DFT results

## Mn2Fe3Al3 (space group Immm)
DFT-r2SCAN results
remark: without LO-TO splitting
top optical phonon: 393 cm⁻¹

## rhombohedral Ba3SrBiO6 (space group No. 148), at 300 K
DFT-r2SCAN results
lattice thermal conductivity (a): 1.1 W/(m K)
lattice thermal conductivity (b): 1.1 W/(m K)
lattice thermal conductivity (c): 1.5 W/(m K)